Computed values

We ran r2SCAN+SOC on the neutral H interstitial (H(i)) in ThIrSi3 [I4mm] (calculated in a cell of 25 atoms) and found that its DOS within ~0.4 eV of EF is 0.337 states/eV per atom.
When the (010) surface of CsNa2H2F [Immm] (6.9 Å film) is calculated with r2SCAN+rVV10, the surface formation energy is 0.32 J/m².
When the (110) surface of Pd2Ni [Immm] (10.8 Å film) is calculated with HSE06 hybrid DFT, the work function φ is 4.66 eV.
When B2 TmAu is calculated with PBEsol+SOC, the magnetization M is 0.59 Bohr magnetons per atom.
When substitutional Ag on the Pt site (Ag(Pt)) in PtPd3Al3Si [R3] (substituted fraction x = 1/4) is calculated with DFT (PBEsol), the DOS within ~0.4 eV of EF is 0.271 states/eV per atom.
We ran DFT (PBEsol) on Pt substituting for Co in CoNi3Al4 [C2/m] (1 in 4) and found that its substitution energy E_sub is -0.64 eV.
We ran r2SCAN+SOC on the (001) surface of LaRh4Ge2 [P42/mnm] (9.7 Å film) and found that its work function φ is 4.06 eV.
We ran HSE06 hybrid DFT on substitutional Pt on the Pd site (Pt(Pd)) (next to 4 Ag and 8 Pd) in HfPd6Ag [P4/mmm] (substituted fraction x = 1/24) and found that its substitution energy E_sub is 0.13 eV.
We ran HSE06@PBE on HfSSe [P3m1] and found that its theoretical max. energy gap near EF is 1.090 eV and its theoretical HOMO-LUMO energy gap ΔEHL is 1.090 eV.
We ran PBEsol+SOC on LaUW2B8 [Amm2] and found that its theoretical bandgap energy is 0.00 eV.
When substitutional Ga on the In site (Ga(In)) (site 3 of 3) in In3N2P [Cmc21] (substituted fraction x = 1/12) is calculated with HSE06 hybrid DFT, the substitution energy E_sub is -0.43 eV.
We ran DFT (PBEsol) on La4PtNi2Pd [Pmm2] and found that its formation energy from the elements is -0.60 eV atom⁻¹.
When BaIn3Bi [I4mm] is calculated with r2SCAN meta-GGA, the formation energy from the elements is -0.43 eV atom⁻¹.
We ran DFT (PBEsol) on the (11-20) face of potassium hexafluoroplatinate(V) (KPtF6) [R-3m] (11.4-Å-thick slab) and found that its work function φ is 8.18 eV.
We ran HSE06 hybrid DFT on substitutional Zr on the Ti site (Zr(Ti)) in TiNiAl5 [R3m] (substituted fraction x = 1/4) and found that its DOS within ~0.4 eV of EF is 0.386 states/eV per atom.
When CaLaBi6 [P4/mmm] is calculated with HSE03 (remark: doubtful), the DOS within ~0.4 eV of EF is 0.538 states/eV per atom.